Calculated properties

| Compound | Functional | Remark | Result |
|---|---|---|---|
| amorphous ZrO$_2$–Cd$_3$Ru interface | DFT (r2SCAN) | a learned potential made the glass; this method failed a lab check: effective work function on HfO₂ | effective work function 3.834 eV |
| amorphous ZrO$_2$–largely disordered BaMo interface | DFT (r2SCAN) | a learned potential made the glass; this method failed its lab check | effective work function 3.606 eV |
| crystalline Nb3Sc on amorphous Al2O3 with 4.5 O/nm² between them | DFT (r2SCAN) | a learned potential made the glass; this method failed its lab check | effective work function 3.450 eV |
| CaPd on amorphous HfO2 | DFT (r2SCAN) | a learned potential made the glass; this method failed a lab check: effective work function on HfO₂ | effective work function 3.325 eV |
| amorphous ZrO$_2$–crystalline Nb$_3$ZrC$_4$ interface, with 2 O/nm² at the interface | DFT (r2SCAN) | a learned potential made the glass; this method failed its lab check | effective work function 3.645 eV |
| amorphous ZrO$_2$–Hf$_3$Y interface | DFT (r2SCAN) | a learned potential made the glass; this method failed a lab check: effective work function on HfO₂ | effective work function 3.610 eV |
| amorphous SiO$_2$–NbOs interface | DFT (r2SCAN) | a learned potential made the glass | effective work function 3.768 eV; work function of the metal surface exposed by separating the interface 3.874 eV |
| amorphous Al$_2$O$_3$–crystalline HfZr interface, with 4.5 O/nm² at the interface | DFT (r2SCAN) | a learned potential made the glass; this method failed its lab check | effective work function 3.411 eV |
| crystalline Ta3Lu on amorphous HfO2 with 4.5 O/nm² between them | DFT (r2SCAN) | a learned potential made the glass; this method failed its lab check | effective work function 3.675 eV |
| NbTi on amorphous ZrO2 | DFT (r2SCAN) | a learned potential made the glass; this method failed a lab check: effective work function on HfO₂ | effective work function 3.877 eV |
| amorphous HfO$_2$–crystalline NbTaN$_2$ interface, with 7 O/nm² at the interface | DFT (r2SCAN) | a learned potential made the glass; this method failed its lab check | effective work function 5.128 eV |
| amorphous SiO$_2$–Nb$_3$Sc interface | DFT (r2SCAN) | a learned potential made the glass | effective work function 3.572 eV; work function of the metal surface exposed by separating the interface 3.206 eV |